Calculated properties

1. 6L WS2 (AbA/CaC/AbA/BcB/CaC/AbA), stacking order: bottom → top, anions: uppercase: optB86b-vdW (remark: not checked against measurements; this method probably binds layers somewhat too strongly) interlayer binding energy (per interface) 25.13 meV/Å²
2. a 6-layer stack of BN in Ab Bc Ca Ab Ca Bc stacking, sites lettered from the bottom, anions in capitals: optB86b-vdW (remark: not checked against measurements; this method probably binds layers somewhat too strongly) interlayer binding energy (per interface) 25.64 meV/Å²
3. parallel GaSe bilayer along the AbbA BccB → AbbA CaaC sliding path, with -4% biaxial strain applied, stacking notation starts at the bottom, capitals mark anions: DFT (LDA) (remark: not checked against measurements; the LDA lacks long-range dispersion) interlayer binding energy 8.45 meV/Å²